formula; symmetry; experiment; functional; lattice parameter a [Å]
perovskite KCoF3; Pm-3m; a = 4.069 Å (cubic perovskite, single crystal, 293 K, X-ray diffraction); HSE06+D3; 4.050